Within ωB97M-V//ωB97X-D3(BJ), Cu(acac) + CH4 → CuH(acac)(CH3) (oxidative addition, gas phase) (acac: acetylacetonate) (remark: this method missed its lab check on transition metals' reaction enthalpies; a species has a lower, rearranged form; a species is a high-lying triplet, not what would really form) is found to have a 298 K reaction enthalpy of 264.2 kJ/mol, a reaction Gibbs energy Δ_rG at 100 °C and 1 bar of 299.3 kJ/mol, a reaction Gibbs energy Δ_rG at 200 °C and 1 bar of 308.8 kJ/mol, a reaction Gibbs energy Δ_rG at 300 °C and 1 bar of 317.8 kJ/mol and a reaction Gibbs energy Δ_rG at 400 °C and 1 bar of 326.5 kJ/mol. Within r2SCAN+rVV10, β-Si3N4(10-10) with 6.8 HBr/nm² adsorbed on the bare surface (cell area 1.32 nm²) (remark: a rebuilt layer, which a real surface needn't reach) is found to have a mean Bader charge of added Br bonded to 1 Si of -0.70 e and a mean Br-Si bond length for added Br bonded to 1 Si of 2.240 Å. Within optB86b-vdW, a parallel bilayer of MgCl2 on ZrS2 sliding from AbC AbC to AbC BcA stacking (sites lettered from the bottom, anions in capitals, strained to a common lattice) (remark: not checked against measurements; this method probably binds layers somewhat too strongly) is found to have an interlayer binding energy per unit area in AbC AbC stacking of 18.07 meV Å⁻², an energy barrier for sliding out of AbC AbC stacking of 16.16 meV per unit cell, an areal sliding energy barrier out of AbC AbC stacking of 1.405 meV Å⁻² and a sliding barrier starting from the AbC BcA stacking configuration of 6.43 meV per unit cell. OH⁻-mediated Ge–O cleavage of Ge(OH)3-OSiH3, a cluster model of oxidized SiGe, in aqueous solution (6 additional explicit H₂O, etchant at 1 mol L⁻¹, associative reaction path) was studied in r2SCAN-D4/SMD//B3LYP-D4 (remark: this method missed its lab check), where its ΔG‡ at 25 °C (maximum rise in G from the reactants or any prior minimum) equals 29.8 kJ/mol and its log10 of the Eyring rate constant per bond (s⁻¹) at 25 °C and 1 M etchant equals 7.6. Within r2SCAN+rVV10, one H2O molecule in amorphous-phase As2Se3 (lowest-energy interstitial site of one cell, centre 3.02 Å from the nearest pristine host atom, shortest contact with the host H···Se 2.50 Å) (remark: not checked against measurements; a learned potential made the glass) is found to have a solution energy (relative to the free gas, negative if bound) of -0.61 eV and a ZPE correction to E_sol of 0.06 eV. Sn-site Sb next to a vacant Sn site (Sb_Sn–Va_Sn) in rutile SnO2 [P42/mnm, #136] (charge -2, spin 1/2, about C1 symmetry, nucleus: Sn with 6 O at 1.94 to 2.10 Å, 4.73 Å from the atom with the most spin) was studied in HSE06 (remark: not fully relaxed), where its local spin population from Voronoi analysis equals 0.000 electrons. Within HSE06, a substitutional Mg atom next to a substitutional N atom (Mg_C–N_C) in cubic diamond (C) (charge 0, spin 1/2, about Cs symmetry, nucleus: C with 4 C at 1.52 to 1.55 Å, 2.3 Å from the atom with the most spin, mean of 2 alike) is found to have a carbon-13 contact hyperfine coupling of 30.2 MHz, a ¹³C anisotropic hyperfine parameter b (A∥ = a + 2b) of 5.49 MHz, a local spin population from Voronoi analysis of 0.041 electrons, a l = 0 projected spin population in the atom's PAW sphere of 0.005 electrons and an integrated p spin density inside the atomic PAW sphere of 0.026 electrons. Mg on Ga's site next to a vacancy of P in zinc-blende GaP [F-43m] (charge -1, spin 1/2, about Cs symmetry, nucleus: Ga with 4 P at 2.36 to 2.37 Å, 3.98 Å from the atom with the most spin) was studied in r2SCAN on HSE06 geometries, where its local spin population from Voronoi analysis equals 0.015 electrons. Within r2SCAN+rVV10//rev-vdW-DF2, the reaction Rh(C2H4)2(acac)* → Rh(CH3C(O)CHC(CH2)O)(C2H4)2* + H* on Rh(111) precovered with 15.9 Si per nm² (1.57 nm² cell, acac: acetylacetonate) (remark: the same calculation in rev-vdW-DF2 missed its lab check on clean surfaces' barriers; the slab's lower magnetic state isn't used; it binds differently on the clean surface; the clean surface's cell may differ in width) is found to have a change in transition-state energy from the clean surface, with both energies relative to the gas of 3.52 eV. The band of the bend of GeH bonded to three Si (2 modes per cell) at the reacting site after the step Cl* + H* → HCl(g) (with one atom from each of two neighbouring top atoms that aren't dimerised (SiH-Cl and GeH-H); each site atom also has an outer H) on Si (001) (2×1 phase, H-capped elsewhere) (simulation cell of 2.4 nm²) was studied in PBEsol (remark: not checked against measurements; the product may have lower forms), where its IR intensity per cell with the field normal to the surface equals 0.2 km/mol. the product complex of the gas-phase silylation Ni(Me-amd)2 + Si2H6 → Ni(Me-amd)(SiH3) + SiH3N(C(CH3)(NCH3))(CH3) (singlet; Me-amd: N,N'-dimethylacetamidinate) was studied in ωB97X-D3(BJ), where its ΔS with respect to the free reactants at 298 K and 1 bar equals -179.1 J/(mol K), its nickel–silicon interatomic distance for the additional bond joining the reactants equals 2.69 Å, its Ni-Si MBO (additional reactant–reactant bond) equals 0.21 and its net charge of the first reactant fragment from Hirshfeld population analysis equals 0.07 e. an antiparallel bilayer of Sb2Te3 sliding from AbCaB CbAcB to AbCaB AcBaC stacking (anion positions in capital letters, lowest atomic plane first) was studied in rev-vdW-DF2 (remark: the same calculation in r2SCAN+rVV10 missed its lab check; sensitive to the choice of valence shells), where its width of a shear domain wall in the Frenkel–Kontorova model equals 3.07 nm. layered hexagonal phase of AlN containing calcium at 8.33% and hafnium at 8.33% of the cation sites, constrained to stay flat (pinned to the wurtzite polymorph's (0001) surface mesh, biaxial in-plane strain of +2%, cation disorder from a single Al40Ca4Hf4N48 SQS) was studied in r2SCAN+rVV10 (remark: not checked against measurements), where its energy above the wurtzite film equals 236.1 meV per formula unit. Hf-site Al next to Hf-site Ta (Al_Hf–Ta_Hf) in monoclinic HfO2 [P21/c, #14] (charge +1, spin 1/2, about C1 symmetry, nucleus: Hf with 7 O at 2.03 to 2.31 Å, 2.31 Å from the atom with the most spin) was studied in HSE06 (remark: a lower, rearranged state exists; the isotropic part lacks core polarization), where its isotropic component of the ¹⁷⁷Hf hyperfine tensor equals -14.1 MHz and its axial part (A∥ − A_iso)/2 of the ¹⁷⁷Hf hyperfine tensor equals -0.77 MHz. An In atom (bonded to 6 O; 3.87 Å from the defect) at an O vacancy holding one H (charge -1; as H on metal; the missing O was bonded to 1 In and 2 Zn; nearest metals Zn at 1.8 Å, In at 1.9 Å, Zn at 1.9 Å, In at 3.1 Å and Ga at 3.5 Å) in In-Ga-Zn oxide (amorphous, 3:1:2 metal atomic ratio) was studied in r2SCAN (remark: not checked against measurements; a learned potential made the glass; it may ionize in a larger cell; metals trap two of the electrons, and in HSE06 such forms are almost never as stable as charge +1; without the cell's charged background, about 0.2 eV higher per unit of positive charge; with the core hole its sign may differ), where its In 1s XPS binding energy shift (initial-state approximation) referenced to the mean of all In sites in the defect-free film equals 0.17 eV and its In 1s binding energy shift in the initial-state approximation, relative to the same atom without the defect equals -0.05 eV. the gas-phase dissociative ionization e⁻ + Pt(CO)3(CNMe) → Pt(CO)3⁺ + CNMe + 2 e⁻ (CNMe: methyl isocyanide) was studied in PBE0-D3(BJ)//ωB97X-D3(BJ) (remark: not checked against measurements), where its minimum energy thermochemically required for the reaction at 0 K equals 9.51 eV. Within rev-vdW-DF2, N2O* dissociation to NO* + N* on C2H5/Ru(0001) with 4.9 C2H5 species/nm² (A = 1.02 nm²) (remark: the layer has a lower arrangement that the search missed; the layer rearranges into a higher form than its reference, and a lower one may exist; the search may have missed a lower arrangement of the layer) is found to have a N···N distance in the TS, breaking bond of 1.70 Å, an imaginary frequency of the transition state (magnitude, rigid slab) of 277 1/cm, a net atomic Bader charges summed over the adsorbate in the transition state of -1.29 e and a ZPE(TS) − ZPE(reactant state) of -0.02 eV. Within PBEsol ΔSCF on HSE06 geometries, an N atom (bonded to 1 C at 1.55 Å and 2 Si at 1.78 to 1.80 Å; bonded to the added C; 0.9 Å into the 4H-SiC from the interface) at C on Si's site (charge 0; 0.9 Å into the 4H-SiC from the interface) in a stack of SiO2/4H-SiC(11-20) system with nitrogen incorporation (remark: atoms' shifts narrowly missed their lab check; one small model of the interface) is found to have a binding-energy separation between the N 1s core level and the 4H-SiC VBM (calibrated with one measured line) of 397.13 eV. Within ωB97M-V//ωB97X-D3(BJ), the protolytic ligand exchange Ta(N(CH3)2)5 + H2O2 → Ta(N(CH3)2)4(OOH) + HN(CH3)2 in the gas phase (remark: this method missed its lab check on transition metals' reaction enthalpies) is found to have a 298 K reaction enthalpy of -73.1 kJ/mol, a reaction Gibbs energy Δ_rG at 100 °C and 1 bar of -79.4 kJ/mol, a reaction Gibbs energy Δ_rG at 200 °C and 1 bar of -80.8 kJ/mol, a reaction Gibbs energy Δ_rG at 300 °C and 1 bar of -82.1 kJ/mol and a reaction Gibbs energy Δ_rG at 400 °C and 1 bar of -83.4 kJ/mol. Within LAK on r2SCAN geometries, a Zn atom (bonded to 4 O at 1.93 to 1.99 Å) (the lower in coupling of 2 such) in amorphous indium-zinc oxide (1:5 In:Zn) (no defects, quench #4) (remark: such values missed their lab check; a learned potential made the glass) is found to have a QCC C_Q for Zn-67 of -18.1 MHz. AlTi [P4/mmm, #123] (CuAu-type (L1_0), uniaxial-stress compression along [001]) was studied in r2SCAN (remark: past the first instability in r2SCAN), where its transverse strain ε_⊥ orthogonal to [100] and the load under an applied compressive strain of 12% equals 5.1 % and its transverse strain ε_⊥ orthogonal to [100] and the load under an applied compressive strain of 14% equals 6.3 %. an O vacancy near the a-Al2O3/ZnO(11-20) interface (interface 1, 5.5 Å into ZnO, 4×Zn coordination) was studied in TASK (remark: one site in one model; a metastable level in HSE06; the same calculation in HSE06 missed its lab check), where its E(+2/+1) − E_V, with E_V of ZnO equals 0.90 eV and its E(+1/0) − E_V, with E_V of ZnO equals 0.17 eV. Within ωB97X-D3(BJ), the reactant complex of the gas-phase abstraction Ti(N(CH3)2)3Cp + CH3 → Ti(CH3NCH2)(N(CH3)2)2Cp + CH4 (in the doublet electronic state) is found to have a carbon–hydrogen distance for the bond that the reaction cleaves of 1.11 Å, a MBO of the C–H bond that breaks in the reaction of 0.95, a carbon–hydrogen distance for the bond that the reaction forms of 3.07 Å and a Mayer bond order of the C–H bond formed in the reaction of 0.00. N-site As next to Ga-site Zn (As_N–Zn_Ga) in α-GaN (charge state -1) was studied in r2SCAN (remark: such values missed their lab check, which had only other elements), where its ΔE_B(Ga 2p) relative to the perfect crystal (initial state, mean of 3 atoms 2.9 Å from the defect centre) equals -0.33 eV, its initial-state shift in Ga 2p core-electron binding energy (ΔCEBE) from its perfect-crystal value, for a single atom 3.0 Å from the defect center equals -0.35 eV, its ΔE_B(Ga 2p) relative to the perfect crystal (initial state, mean of 2 atoms 3.2 Å from the defect centre) equals -0.45 eV, its ΔE_B(Ga 2p) relative to the perfect crystal (initial state, mean of 2 atoms 3.3 Å from the defect centre) equals -0.45 eV, its ΔE_B(Ga 2p) relative to the perfect crystal (initial state, mean of 2 atoms 3.7 Å from the defect centre) equals -0.46 eV and its ΔE_B(Ga 2p) relative to the perfect crystal (initial state, mean of 2 atoms 3.9 Å from the defect centre) equals -0.47 eV.